Calculated properties

At the LAK on r2SCAN geometries level, an O atom (bonded to 2 In and 1 Ga; 3.07 Å from the defect) at interstitial H (charge -1; as a hydroxyl; nearest metals In at 2.5 Å, Zn at 2.5 Å, In at 2.8 Å, Ga at 2.9 Å and In at 3.0 Å) in amorphous InGaZnO4 of low density (4.75 g/cm³) (remark: such values missed their lab check; a learned potential made the glass; metals trap two of the electrons, and in HSE06 such forms are almost never as stable as charge +1) shows a quadrupole coupling C_Q of ¹⁷O of 5.65 MHz.